Relaxed structures from a DFT study of Sr on Al's site in GaAlAs2 (P-4m2)

They can include metastable forms and reference structures, such as a clean host or a free molecule. Learned potentials proposed many of the starting structures, and made any amorphous part.

A periodic cell (Al23As48Ga24Sr, charge -1), relaxed in r2SCAN:
96
Lattice="8.0284 0 -11.3381 4.0142 12.0426 -5.6691 8.0284 4.0142 11.3381" pbc="T T T"
Al 10.03 6.007 -14.163
Al 10.06 10.037 -14.17
As 10.036 8.026 -12.757
As 10.059 12.048 -12.763
As 14.065 11.879 -12.661
Ga 8.034 8.026 -11.329
Ga 12.024 8.024 -11.307
Ga 12.071 11.975 -11.321
As 7.852 1.985 -10.051
As 8.044 6.021 -9.901
As 12.031 5.994 -9.916
As 12.032 10.011 -9.871
As 8.023 10.051 -9.92
As 16.048 14.026 -9.934
Al 6.035 6.019 -8.493
Al 10.043 6.164 -8.485
Al 6.021 10.039 -8.502
Al 14.056 10.022 -8.487
Al 10.029 10.119 -8.505
Sr 10.021 2.43 -8.222
As 6.028 3.994 -7.104
As 6.027 8.031 -7.086
As 14.041 8.019 -7.072
As 10.028 8.165 -7.09
As 6.029 12.038 -7.086
As 14.061 12.043 -7.091
As 10.06 12.093 -7.108
As 10.042 4.77 -6.551
Ga 4.033 0.003 -5.683
Ga 4.031 4.006 -5.661
Ga 4.022 8.034 -5.658
Ga 8.036 8.042 -5.659
Ga 12.028 8.038 -5.654
Ga 8.065 12.043 -5.691
Ga 16.067 12.044 -5.668
Ga 12.051 12.067 -5.676
Ga 7.959 4.075 -5.571
Ga 12.117 4.074 -5.563
As 8.041 1.991 -4.265
As 12.032 10.066 -4.254
As 16.09 14.06 -4.251
As 4.032 2.006 -4.243
As 4.002 6.024 -4.242
As 7.966 6.09 -4.164
As 4.036 10.038 -4.239
As 8.029 10.047 -4.242
As 16.052 10.041 -4.242
As 12.113 14.063 -4.237
As 12.123 6.085 -4.15
Al 10.087 14.04 -2.875
Al 2.028 2.004 -2.824
Al 6.043 2.032 -2.847
Al 10.038 2.005 -2.842
Al 10.04 6.032 -2.837
Al 5.981 6.066 -2.789
Al 14.107 6.065 -2.764
Al 6.032 10.006 -2.807
Al 10.03 10.043 -2.832
Al 14.032 10.069 -2.849
Al 14.099 14.059 -2.828
As 6.054 4.041 -1.455
As 14.039 3.989 -1.455
As 2.015 4.009 -1.405
As 10.036 4.017 -1.433
As 5.993 8.03 -1.375
As 10.021 8.037 -1.415
As 14.041 8.097 -1.417
As 10.03 12.047 -1.419
As 14.056 12.056 -1.411
Ga 4.072 3.978 -0.028
Ga 8.035 4.015 -0.003
Ga 12.045 4.021 -0.016
Ga 8.018 8.022 0.017
Ga 12.03 8.038 0.002
Ga 16.028 8.025 -0.009
Ga 8.024 11.971 0.025
Ga 12.033 12.039 -0.005
As 4.185 1.988 1.318
As 8 6.015 1.434
As 11.974 6.026 1.416
As 12.053 10.041 1.434
As 12.042 14.049 1.421
As 8.06 10.001 1.477
Al 5.996 6.015 2.846
Al 9.998 6.021 2.842
Al 14.002 6.004 2.777
Al 10.02 14.031 2.811
Al 10.06 10.019 2.867
As 6.021 4.002 4.247
As 10.038 4.021 4.258
As 10.043 8.019 4.274
As 10.047 12.043 4.254
Ga 12.017 16.036 5.638
Ga 8.024 4.016 5.672
Ga 8.025 8.023 5.681
As 8.048 6.024 7.108

A periodic cell (Al23As48Ga24Sr, charge -1), relaxed in r2SCAN with forces of up to 0.12 eV/Å left:
96
Lattice="8.0284 0 -11.3381 4.0142 12.0426 -5.6691 8.0284 4.0142 11.3381" pbc="T T T"
Al 10.031 6.011 -14.164
Al 10.065 10.038 -14.175
As 10.031 8.029 -12.758
As 10.05 12.047 -12.764
As 14.053 11.894 -12.662
Ga 8.032 8.024 -11.329
Ga 12.025 8.025 -11.319
Ga 12.061 11.99 -11.323
As 7.768 1.977 -10.101
As 8.046 6.018 -9.899
As 12.025 6.001 -9.916
As 8.024 10.049 -9.924
As 12.035 10.013 -9.886
As 16.042 14.035 -9.945
Al 6.033 6.018 -8.497
Al 10.042 6.156 -8.466
Al 14.058 10.029 -8.496
Al 10.036 10.104 -8.519
Sr 10.027 2.354 -8.4
As 6.029 3.999 -7.1
As 6.023 8.03 -7.092
As 14.044 8.027 -7.08
As 10.033 8.16 -7.088
As 6.022 12.036 -7.095
As 14.059 12.047 -7.095
As 10.074 12.08 -7.131
As 10.039 4.613 -6.656
Ga 4.026 4.012 -5.67
Ga 4.014 8.035 -5.668
Ga 8.034 8.049 -5.67
Ga 12.034 8.046 -5.659
Ga 8.074 12.026 -5.722
Ga 16.066 12.045 -5.673
Ga 12.051 12.072 -5.677
Ga 7.97 4.085 -5.576
Ga 12.104 4.087 -5.567
As 4.026 2.009 -4.252
As 8.036 2.003 -4.267
As 12.029 10.069 -4.259
As 16.099 14.06 -4.255
As 4 6.027 -4.25
As 7.982 6.102 -4.18
As 12.113 6.097 -4.158
As 4.037 10.039 -4.25
As 16.055 10.043 -4.244
As 8.023 10.05 -4.248
As 12.13 14.071 -4.239
Al 6.039 2.035 -2.853
Al 14.031 10.079 -2.859
Al 10.11 14.044 -2.873
Al 2.023 2.005 -2.83
Al 10.035 2.01 -2.848
Al 10.041 6.039 -2.835
Al 5.992 6.072 -2.812
Al 14.098 6.066 -2.777
Al 6.028 10.016 -2.807
Al 10.026 10.052 -2.839
Al 14.112 14.062 -2.834
As 14.019 3.984 -1.478
As 6.066 4.054 -1.471
As 2.008 4.009 -1.408
As 10.036 4.021 -1.438
As 5.996 8.028 -1.389
As 10.023 8.046 -1.421
As 14.027 8.104 -1.436
As 10.034 12.052 -1.42
As 14.058 12.06 -1.416
Ga 4.082 4 -0.051
Ga 8.037 4.022 -0.005
Ga 12.041 4.021 -0.018
Ga 8.015 8.029 0.008
Ga 12.027 8.04 0.001
Ga 16.012 8.032 -0.024
Ga 8.018 11.982 0.013
Ga 12.039 12.043 -0.007
As 4.274 1.985 1.25
As 7.99 6.024 1.429
As 11.96 6.027 1.413
As 12.053 10.044 1.429
As 12.041 14.052 1.417
As 8.059 10.007 1.466
Al 5.99 6.017 2.845
Al 9.986 6.024 2.836
Al 13.978 6.008 2.787
Al 10.012 14.027 2.796
Al 14.049 14.05 2.829
Al 10.059 10.021 2.858
As 6.016 4.006 4.247
As 10.04 12.044 4.244
As 10.033 4.024 4.251
As 10.037 8.022 4.264
Ga 11.994 16.023 5.61
Ga 8.021 4.018 5.668
Ga 12.053 4.016 5.653
Ga 8.024 8.03 5.675
As 8.044 6.029 7.102

A periodic cell (Al11As24Ga12Sr, charge -1), relaxed in r2SCAN:
48
Lattice="-4.0142 -8.0284 -5.6691 4.0142 -8.0284 5.6691 -8.0284 4.0142 5.6691" pbc="T T T"
Al -6.082 -6.029 -2.897
Al -2.036 -10 -2.767
As -2.105 -12.028 -1.455
As -6.019 -4.04 -1.494
As -6.068 -7.976 -1.386
As -2.09 -8.224 -1.19
As -2.066 -3.719 -1.196
Ga -8.026 -4.031 -0.1
Ga -0.126 -12.017 -0.025
Ga -4.101 -8.026 0.101
Ga -0.063 -8.045 0.079
Ga -4.098 -3.921 0.068
Ga -0.037 -3.869 0.066
As -7.538 -1.963 1.018
As -0.23 -14.041 1.263
As -8.082 -5.964 1.434
As -0.029 -5.945 1.381
As -0.038 -10.057 1.464
As -4.114 -10.04 1.49
As -4.07 -5.966 1.451
As -3.982 -1.92 1.487
As 0.013 -1.896 1.485
Al -2.063 -10.009 2.843
Al -6.077 -5.972 2.847
Al 1.936 -5.973 2.819
Al -2.014 -5.93 2.788
Sr -9.812 -1.954 2.75
Al -5.987 -1.941 2.838
Al -6.114 -10.021 2.868
Al 1.938 -9.989 2.878
Al -1.986 -1.941 2.874
As -6.106 -12.034 4.248
As -6.105 -7.989 4.243
As 1.915 -7.965 4.19
As -2.013 -7.931 4.154
As -6.112 -3.962 4.254
As -2.06 -3.963 4.251
As -6.102 0.06 4.253
Ga 3.891 -8.007 5.62
Ga -4.018 -7.939 5.561
Ga -0.059 -7.987 5.664
Ga -4.088 -3.972 5.661
Ga -0.064 -3.987 5.688
Ga -4.085 0.054 5.673
As -4.107 -5.993 7.078
As -0.099 -5.996 7.096
As -4.081 -1.966 7.085
Al -2.1 -5.986 8.486

A periodic cell (Al23As48Ga24Sr, charge -1), relaxed in r2SCAN:
96
Lattice="8.0284 0 -11.3381 4.0142 12.0426 -5.6691 8.0284 4.0142 11.3381" pbc="T T T"
Al 10.082 10.039 -14.166
As 10.048 8.026 -12.754
As 10.055 12.048 -12.753
As 14.05 11.785 -12.573
Ga 8.042 8.015 -11.324
Ga 12.055 8.006 -11.33
Ga 8.048 12.042 -11.339
Ga 12.042 11.991 -11.283
As 7.727 2.013 -10.107
As 8.049 6.015 -9.9
As 12.032 6.005 -9.908
As 8.031 10.037 -9.918
As 12.043 9.984 -9.886
As 16.05 14.039 -9.946
Sr 10.165 1.992 -8.64
Al 6.039 6.019 -8.497
Al 10.042 6.076 -8.454
Al 6.024 10.042 -8.503
Al 10.051 10.023 -8.525
Al 14.066 10.02 -8.495
Al 14.06 14.047 -8.518
As 10.092 12.018 -7.164
As 6.037 4.009 -7.088
As 6.032 8.034 -7.09
As 14.054 8.017 -7.08
As 10.039 8.084 -7.079
As 6.026 12.046 -7.083
As 14.071 12.043 -7.099
As 10.036 4.254 -6.912
Ga 4.039 4.009 -5.662
Ga 4.025 8.045 -5.664
Ga 12.045 8.038 -5.66
Ga 8.04 8.051 -5.67
Ga 8.104 12.015 -5.747
Ga 16.08 12.047 -5.679
Ga 12.056 12.059 -5.687
Ga 8.026 4.065 -5.622
Ga 12.049 4.071 -5.619
As 8.042 2.011 -4.258
As 4.017 6.029 -4.253
As 12.036 10.064 -4.262
As 16.126 14.061 -4.257
As 4.035 2.007 -4.239
As 8.035 6.078 -4.227
As 12.086 6.067 -4.197
As 16.065 10.046 -4.248
As 4.049 10.052 -4.243
As 8.028 10.059 -4.242
As 12.174 14.054 -4.242
Al 6.04 6.036 -2.862
Al 14.038 10.072 -2.865
Al 10.166 14.05 -2.855
Al 2.027 2.007 -2.828
Al 6.049 2.008 -2.845
Al 2.016 6.018 -2.831
Al 10.051 6.035 -2.829
Al 14.082 6.045 -2.811
Al 6.036 9.976 -2.792
Al 10.037 10.048 -2.839
Al 14.146 14.054 -2.831
As 6.083 4.047 -1.496
As 14.023 3.983 -1.482
As 14.021 8.085 -1.459
As 2.012 4.015 -1.412
As 10.046 4.016 -1.435
As 6.019 7.972 -1.411
As 10.03 8.042 -1.418
As 10.037 12.049 -1.42
As 14.073 12.05 -1.417
Ga 4.093 4.052 -0.08
Ga 8.044 4.007 -0.008
Ga 12.05 4.024 -0.015
Ga 15.998 4.005 -0.048
Ga 8.024 8.019 0.006
Ga 12.037 8.036 -0.001
Ga 16.006 8.049 -0.039
Ga 8.04 11.973 0.043
Ga 12.051 12.043 -0.009
As 4.488 2.014 1.116
As 8.001 6.011 1.422
As 11.967 6.026 1.42
As 12.064 10.041 1.425
As 12.049 14.052 1.417
As 8.077 9.99 1.481
Al 6.005 6.009 2.839
Al 9.99 6.013 2.839
Al 13.973 6.019 2.813
Al 10.017 14.025 2.792
Al 10.077 10.006 2.866
As 10.055 12.041 4.24
As 6.016 4.008 4.253
As 10.049 4.015 4.257
As 10.05 8.008 4.272
Ga 8.028 4.016 5.664
Ga 8.034 8.027 5.678
As 8.049 6.023 7.1

A periodic cell (Al11As24Ga12Sr, atomic moments summing to 0.6 μB), relaxed in r2SCAN with forces of up to 0.15 eV/Å left:
48
Lattice="-4.0142 -8.0284 -5.6691 4.0142 -8.0284 5.6691 -8.0284 4.0142 5.6691" pbc="T T T"
Sr -2.527 -6.323 -2.987
Al -6.185 -5.991 -2.846
As -2.026 -12.078 -1.463
As -5.954 -7.993 -1.428
As -5.949 -4.013 -1.439
As -1.927 -3.983 -1.338
As -1.911 -8.378 -1.132
Ga -4.017 -12.016 0.001
Ga -7.986 -7.998 -0.002
Ga -7.935 -3.971 0.008
Ga -3.928 -3.958 0.02
Ga -3.982 -8.053 0.083
As -0.71 -13.987 0.865
As -7.977 -6.001 1.42
As -3.972 -5.995 1.426
As 0.038 -5.987 1.428
As -7.934 -1.988 1.386
As -3.984 -1.968 1.448
As 0.042 -1.939 1.449
As -4.033 -10.059 1.479
As 0.05 -10.067 1.476
Al -1.99 -10.034 2.832
Al -9.983 -6.044 2.828
Al -5.974 -6 2.838
Al -1.965 -5.999 2.829
Al -6 -1.982 2.832
Al -1.975 -1.972 2.84
Al -6.034 -10.046 2.865
As 1.956 -8.09 4.15
As -5.964 -8.014 4.23
As -1.977 -8.012 4.207
As -5.983 -3.997 4.247
As -1.986 -3.987 4.232
As -5.993 -12.041 4.273
As -5.987 0.017 4.259
Ga -8.001 -7.879 5.555
Ga -3.942 -8.041 5.666
Ga 0.003 -8.032 5.656
Ga -3.985 -4.009 5.667
Ga -7.973 0.048 5.7
Ga -7.905 -4.029 5.765
As -4.024 -6.022 7.073
As -0.125 -6.01 7.063
As -3.984 -1.995 7.077
Al -5.994 -6.117 8.528
Al -2.069 -6.013 8.521
Al -5.994 -2.038 8.479
Ga -4.072 -4.08 11.201

A periodic cell (Al11As24Ga12Sr, charge +1), relaxed in HSE06 with forces of up to 0.11 eV/Å left:
48
Lattice="-4.0142 -8.0284 -5.6691 4.0142 -8.0284 5.6691 -8.0284 4.0142 5.6691" pbc="T T T"
Sr -2.679 -6.336 -3.052
Al -6.24 -5.929 -2.898
As -5.934 -7.952 -1.496
As -1.92 -4.056 -1.37
As -5.959 -4.017 -1.425
As -1.927 -12.384 -1.103
As -1.916 -8.412 -1.146
Ga -7.973 -8.001 -0.051
Ga -7.951 -3.956 0.033
Ga -3.91 -3.95 0
Ga -4.003 -8.059 0.066
As -0.799 -13.823 0.667
As -7.939 -6.037 1.411
As -3.948 -5.988 1.385
As 0.042 -5.951 1.437
As -8.015 -1.991 1.437
As -3.997 -1.981 1.45
As -4.053 -10.055 1.476
As 0.046 -9.957 1.528
As 0.073 -1.925 1.482
Al -2.023 -10.038 2.848
Al -9.911 -6.015 2.828
Al -5.928 -5.981 2.814
Al -1.967 -6 2.824
Al -6.029 -1.983 2.818
Al -1.978 -1.964 2.83
Al -6.05 -10.05 2.865
As 1.939 -8.135 4.149
As -5.87 -7.996 4.188
As -1.974 -8.011 4.202
As -5.973 -3.991 4.232
As -1.985 -3.983 4.216
As -5.981 -12.04 4.276
As -6.001 0.002 4.261
Ga -3.905 -8.056 5.695
Ga -0.013 -8.055 5.656
Ga -7.741 -7.729 5.65
Ga -7.901 -3.974 5.737
Ga -3.982 -4.009 5.662
Ga -7.981 0.067 5.69
Ga -0.089 -4.029 5.751
As -0.197 -6.057 7.089
As -4.037 -6.024 7.068
As -3.977 -1.982 7.055
Al -5.977 -6.156 8.542
Al -5.978 -2.099 8.464
Al -2.117 -6.028 8.553
Ga -4.081 -4.056 11.144

A periodic cell (Al11As24Ga12Sr, net moment 1 μB), relaxed in HSE06 with forces of up to 0.17 eV/Å left:
48
Lattice="-4.0142 -8.0284 -5.6691 4.0142 -8.0284 5.6691 -8.0284 4.0142 5.6691" pbc="T T T"
Al -6.015 -6.028 -2.952
Sr -1.983 -5.959 -2.19
As -2.015 -12.108 -1.467
As -6.019 -8.005 -1.468
As -6.022 -4.048 -1.49
As -2.011 -8.58 -1.109
As -2 -3.368 -1.039
Ga -0.023 -16.013 -0.022
Ga -8.008 -3.982 -0.037
Ga -4.097 -8.118 0.058
Ga -4.117 -3.918 0.057
As -0.007 -6.021 1.338
As 0.003 -14.063 1.388
As 0.017 -10.124 1.44
As -7.996 -6.021 1.355
As -3.993 -6.017 1.366
As -8.019 -2.003 1.351
As -4.065 -10.105 1.476
As -4.017 -1.935 1.48
As 0.045 -1.916 1.47
Al -2.007 -10.04 2.822
Al -9.976 -6.114 2.772
Al -6.015 -6.042 2.794
Al -1.987 -6.014 2.785
Al -6.069 -1.986 2.775
Al -1.978 -1.997 2.835
Al -6.075 -10.069 2.853
As -6.039 -12.066 4.247
As -6.03 -8.036 4.213
As -1.995 -8.009 4.182
As 1.995 -7.981 4.201
As -6.028 -4.017 4.183
As -2.001 -4.019 4.203
As -6.044 0.01 4.209
Ga -8.044 -8.096 5.637
Ga -3.995 -8.07 5.613
Ga -0.009 -8.017 5.634
Ga -4.018 -4.018 5.61
Ga -0.003 -4.028 5.641
Ga -4.015 0 5.613
Ga -7.958 -4.116 5.711
Ga -7.942 0.11 5.744
As -4.005 -6.036 7.01
As -4.016 -2.012 7.03
As -0.049 -6.025 7.067
Al -5.989 -5.933 8.413
Al -6.023 -2.012 8.43
Al -2.044 -6.008 8.476

A periodic cell (Al11As24Ga12Sr, charge -1), relaxed in HSE06:
48
Lattice="-4.0142 -8.0284 -5.6691 4.0142 -8.0284 5.6691 -8.0284 4.0142 5.6691" pbc="T T T"
Al -6.042 -6.008 -2.937
Sr -1.96 -6.507 -2.552
As -2.03 -12.158 -1.502
As -6.028 -7.984 -1.45
As -5.976 -4.02 -1.504
As -1.969 -3.906 -1.305
As -2.021 -8.832 -0.842
Ga -0.049 -12.032 -0.052
Ga -7.966 -3.967 -0.083
Ga -4.009 -12.024 -0.026
Ga -8.044 -7.987 -0.033
Ga -4.004 -3.93 -0.002
Ga 0.021 -3.92 0.034
Ga -4.109 -8.054 0.09
As -7.86 -1.953 1.245
As -0.122 -14.035 1.285
As -8.024 -5.969 1.385
As -4.017 -5.974 1.4
As 0.016 -5.99 1.368
As -3.97 -1.946 1.434
As -4.108 -10.073 1.489
As 0.069 -10.097 1.466
As 0.033 -1.933 1.456
Al -2.007 -10.027 2.776
Al -10.016 -6.123 2.826
Al -6.027 -6.008 2.81
Al -1.982 -5.988 2.775
Al -5.995 -1.958 2.768
Al -1.973 -1.978 2.84
Al -6.09 -10.065 2.879
As -1.983 -7.994 4.149
As 1.978 -8.077 4.178
As -6.04 -8.011 4.218
As -6.035 -3.982 4.194
As -2.005 -4 4.212
As -6.041 0.028 4.22
As -6.052 -12.065 4.262
Ga -3.975 -7.989 5.577
Ga -0.009 -8.009 5.626
Ga 3.943 -8.008 5.629
Ga -4.021 -3.993 5.628
Ga -7.95 -4.065 5.748
As -4.026 -6.008 7.041
As -4.022 -1.989 7.047
As -0.052 -6.006 7.054
Al -5.983 -6.089 8.527
Al -2.041 -6 8.472
Al -6.026 -2.086 8.455

A periodic cell (Al11As24Ga12Sr, net moment 1 μB), relaxed in HSE06:
48
Lattice="-4.0142 -8.0284 -5.6691 4.0142 -8.0284 5.6691 -8.0284 4.0142 5.6691" pbc="T T T"
Al -6.025 -6.021 -2.941
Sr -1.871 -6.408 -2.525
As -2.033 -12.105 -1.453
As -6.03 -8 -1.458
As -5.98 -4.046 -1.498
As -1.998 -3.814 -1.317
As -2.033 -8.759 -0.911
Ga -7.977 -3.971 -0.096
Ga -4.018 -3.933 -0.002
Ga -4.156 -8.073 0.118
As -7.835 -1.953 1.213
As -0.076 -14.057 1.315
As -8.012 -5.971 1.369
As -4.011 -5.983 1.395
As -0.001 -5.976 1.353
As -3.969 -1.957 1.44
As 0.024 -1.936 1.433
As -4.083 -10.105 1.487
As 0.022 -10.115 1.456
Al -2.014 -10.037 2.822
Al -10.013 -6.132 2.764
Al -6.027 -6.012 2.805
Al -1.985 -5.996 2.779
Al -5.996 -1.952 2.764
Al -1.969 -1.99 2.834
Al -6.09 -10.052 2.864
As -6.046 -12.058 4.238
As -6.038 -8.01 4.21
As -1.98 -7.99 4.16
As 1.98 -8.015 4.179
As -6.038 -3.983 4.185
As -2.017 -4.005 4.211
As -6.044 0.032 4.21
Ga -8.048 -8.055 5.63
Ga -3.981 -7.979 5.571
Ga -0.004 -8.021 5.63
Ga 3.961 -7.997 5.612
Ga -4.03 -3.99 5.631
Ga -4.035 0.036 5.625
Ga -0.028 -4.031 5.654
Ga -8.019 0.105 5.667
Ga -7.926 -4.068 5.762
As -4.033 -6.002 7.033
As -4.028 -1.979 7.044
As -0.047 -6.03 7.064
Al -6.034 -2.027 8.444
Al -5.999 -6.009 8.493
Al -2.046 -6 8.464

A periodic cell (Al11As24Ga12Sr, charge +1, net moment 2 μB), relaxed in HSE06 with forces of up to 0.17 eV/Å left:
48
Lattice="-4.0142 -8.0284 -5.6691 4.0142 -8.0284 5.6691 -8.0284 4.0142 5.6691" pbc="T T T"
Al -6.003 -6.042 -2.918
Al -2.048 -10.156 -2.834
As -5.983 -4.036 -1.489
As -2.048 -12.117 -1.392
As -6.071 -7.994 -1.426
As -2.016 -4.013 -1.402
As -2.112 -8.599 -0.953
Ga -8.03 -4.081 -0.154
Ga -0.04 -12.109 0.026
Ga -4.003 -4.001 -0.023
Ga -0.047 -3.944 -0.009
Ga -4.204 -8.053 0.145
Ga 0.024 -8.086 0.136
As -7.409 -1.935 0.901
As 0.026 -14.07 1.442
As -8.07 -5.969 1.431
As -4.051 -5.983 1.433
As -0.003 -5.973 1.38
As -3.931 -1.992 1.397
As 0 -1.966 1.434
As -4.098 -10.102 1.498
As 0.005 -10.128 1.479
Al -2.037 -10.025 2.824
Al 1.976 -6.052 2.815
Al -6.058 -5.994 2.831
Al -2 -5.952 2.775
Sr -9.495 -2.491 2.837
Al -5.882 -1.956 2.834
Al 2.007 -10.09 2.87
Al -6.1 -10.042 2.869
Al -1.975 -1.984 2.861
As -1.955 -7.957 4.134
As -6.1 -12.058 4.241
As -6.088 -8.005 4.225
As 1.99 -8.046 4.21
As -6.1 -3.981 4.227
As -2.054 -3.993 4.241
As -6.071 0.044 4.229
Ga -3.996 -7.864 5.487
Ga -0.001 -8.017 5.634
Ga 3.941 -7.989 5.678
Ga -4.064 -3.969 5.66
Ga -0.059 -4.032 5.679
Ga -4.069 0.035 5.653
As -4.057 -5.994 7.063
As -0.03 -6.037 7.083
As -4.057 -1.968 7.078
Al -2.04 -6.009 8.46

A periodic cell (Al11As24Ga12Sr, charge +1), relaxed in HSE06 with forces of up to 0.15 eV/Å left:
48
Lattice="-4.0142 -8.0284 -5.6691 4.0142 -8.0284 5.6691 -8.0284 4.0142 5.6691" pbc="T T T"
Al -6 -6.041 -2.917
Al -2.045 -10.155 -2.844
As -5.976 -4.039 -1.494
As -2.044 -12.114 -1.395
As -6.076 -8.001 -1.429
As -2.013 -4.026 -1.408
As -2.109 -8.602 -0.954
Ga -8.024 -4.077 -0.154
Ga -0.039 -12.093 0.024
Ga -3.996 -3.998 -0.024
Ga -0.053 -3.941 -0.006
Ga 0.03 -8.065 0.128
Ga -4.209 -8.045 0.14
As -7.423 -1.931 0.913
As 0.019 -14.074 1.412
As -8.064 -5.969 1.425
As -4.046 -5.983 1.434
As -0.012 -5.97 1.391
As -3.95 -1.989 1.394
As -0.013 -1.973 1.444
As -4.094 -10.094 1.489
As 0.005 -10.108 1.474
Al -2.037 -10.028 2.824
Al -6.055 -5.996 2.829
Al -2.004 -5.962 2.787
Al 1.977 -6.046 2.813
Sr -9.449 -2.538 2.841
Al -5.892 -1.952 2.848
Al 2.005 -10.084 2.882
Al -6.097 -10.044 2.861
Al -1.99 -1.991 2.865
As -6.092 -12.056 4.235
As -6.087 -8.009 4.219
As -1.97 -7.971 4.15
As 1.984 -8.039 4.208
As -6.092 -3.986 4.226
As -2.049 -3.999 4.243
As -6.075 0.046 4.233
Ga -4.011 -7.855 5.503
Ga -0.004 -8.009 5.638
Ga 3.942 -8.001 5.671
Ga -4.059 -3.973 5.662
Ga -0.054 -4.029 5.676
Ga -4.072 0.034 5.654
As -4.058 -5.988 7.074
As -0.025 -6.03 7.08
As -4.054 -1.97 7.074
Al -2.035 -6.008 8.462

A periodic cell (Al11As24Ga12Sr, charge +1), relaxed in DD-RSH-CAM with forces of up to 0.11 eV/Å left:
48
Lattice="-4.0142 -8.0284 -5.6691 4.0142 -8.0284 5.6691 -8.0284 4.0142 5.6691" pbc="T T T"
Sr -2.701 -6.361 -3.05
Al -6.24 -5.924 -2.903
As -5.927 -7.947 -1.508
As -1.917 -4.072 -1.385
As -5.96 -4.015 -1.428
As -1.923 -12.374 -1.116
As -1.911 -8.42 -1.143
Ga -7.966 -7.999 -0.055
Ga -7.951 -3.956 0.04
Ga -3.906 -3.949 -0.006
Ga -4.003 -8.056 0.067
As -0.805 -13.823 0.669
As -7.94 -6.04 1.419
As -3.947 -5.984 1.388
As 0.042 -5.946 1.446
As -4.054 -10.054 1.481
As 0.041 -9.955 1.534
As -8.028 -1.992 1.455
As -3.998 -1.98 1.452
As 0.075 -1.923 1.487
Al -2.025 -10.036 2.849
Al -9.911 -6.031 2.833
Al -5.926 -5.981 2.813
Al -1.969 -6 2.826
Al -6.03 -1.983 2.818
Al -1.978 -1.962 2.826
Al -6.051 -10.051 2.866
As 1.941 -8.137 4.141
As -5.867 -7.997 4.182
As -1.975 -8.011 4.2
As -5.971 -3.99 4.226
As -1.985 -3.98 4.209
As -5.977 -12.04 4.275
As -5.998 0.001 4.256
Ga -7.74 -7.727 5.648
Ga -3.906 -8.059 5.7
Ga -0.009 -8.051 5.654
Ga -7.894 -3.969 5.741
Ga -3.98 -4.009 5.663
Ga -0.085 -4.024 5.745
Ga -7.98 0.069 5.689
As -0.202 -6.052 7.091
As -4.04 -6.024 7.075
As -3.976 -1.98 7.058
Al -5.981 -6.161 8.541
Al -5.975 -2.096 8.465
Al -2.119 -6.027 8.555
Ga -4.08 -4.055 11.146

A periodic cell (Al11As24Ga12Sr, net moment 1 μB), relaxed in DD-RSH-CAM:
48
Lattice="-4.0142 -8.0284 -5.6691 4.0142 -8.0284 5.6691 -8.0284 4.0142 5.6691" pbc="T T T"
Al -6.016 -6.026 -2.943
Sr -1.982 -5.96 -2.165
As -2.016 -12.111 -1.471
As -6.019 -8.009 -1.475
As -6.022 -4.039 -1.492
As -2.012 -8.585 -1.11
As -2 -3.359 -1.04
Ga -8.012 -3.989 -0.042
Ga -4.099 -8.115 0.057
Ga -4.116 -3.923 0.058
As -0.01 -6.022 1.342
As -0.005 -14.062 1.388
As 0.018 -10.12 1.445
As -7.993 -6.023 1.361
As -3.991 -6.02 1.374
As -8.012 -2.008 1.351
As -4.068 -10.104 1.478
As -4.023 -1.935 1.482
As 0.046 -1.92 1.479
Al -2.009 -10.038 2.816
Al -9.973 -6.117 2.772
Al -6.013 -6.042 2.794
Al -1.986 -6.016 2.787
Al -6.069 -1.985 2.781
Al -1.981 -2 2.831
Al -6.076 -10.068 2.852
As -6.045 -12.069 4.237
As -6.028 -8.036 4.207
As -1.996 -8.014 4.177
As 1.996 -7.975 4.194
As -6.027 -4.018 4.177
As -2 -4.018 4.196
As -6.044 0.013 4.206
Ga -8.043 -8.089 5.635
Ga -3.994 -8.066 5.614
Ga -0.009 -8.017 5.631
Ga 3.989 -7.991 5.647
Ga -4.016 -4.016 5.607
Ga -0.003 -4.028 5.641
Ga -4.014 -0.001 5.611
Ga -7.956 -4.113 5.709
Ga -7.941 0.107 5.745
As -4.003 -6.031 7.016
As -4.016 -2.012 7.034
As -0.04 -6.025 7.071
Al -5.988 -5.928 8.412
Al -6.025 -2.01 8.426
Al -2.039 -6.011 8.473

A periodic cell (Al11As24Ga12Sr, charge -1), relaxed in DD-RSH-CAM:
48
Lattice="-4.0142 -8.0284 -5.6691 4.0142 -8.0284 5.6691 -8.0284 4.0142 5.6691" pbc="T T T"
Al -6.045 -6.008 -2.938
Sr -1.96 -6.516 -2.548
As -2.028 -12.161 -1.51
As -6.025 -7.982 -1.457
As -5.978 -4.02 -1.511
As -1.967 -3.914 -1.313
As -2.024 -8.842 -0.839
Ga -0.05 -12.031 -0.051
Ga -7.965 -3.969 -0.081
Ga -4.006 -12.019 -0.029
Ga -8.043 -7.984 -0.035
Ga -4.006 -3.927 -0.007
Ga 0.023 -3.92 0.035
Ga -4.112 -8.055 0.094
As -7.863 -1.949 1.249
As -0.118 -14.034 1.295
As -8.023 -5.969 1.393
As -4.016 -5.969 1.4
As 0.014 -5.991 1.371
As -3.969 -1.948 1.443
As -4.11 -10.075 1.5
As 0.07 -10.095 1.471
As 0.035 -1.929 1.46
Al -2.005 -10.026 2.776
Al -10.016 -6.123 2.827
Al -6.024 -6.007 2.809
Al -1.984 -5.988 2.774
Al -5.997 -1.957 2.768
Al -1.969 -1.978 2.842
Al -6.094 -10.066 2.882
As -1.981 -7.993 4.144
As 1.976 -8.078 4.171
As -6.044 -8.01 4.212
As -6.033 -3.98 4.187
As -2.006 -4.001 4.207
As -6.043 0.028 4.214
As -6.051 -12.066 4.261
Ga -3.977 -7.984 5.574
Ga -0.008 -8.011 5.628
Ga 3.942 -8.005 5.628
Ga -4.021 -3.994 5.628
Ga -7.949 -4.065 5.747
As -4.027 -6.009 7.049
As -4.021 -1.985 7.047
As -0.054 -6.003 7.055
Al -5.983 -6.092 8.528
Al -2.04 -6 8.473
Al -6.024 -2.089 8.451
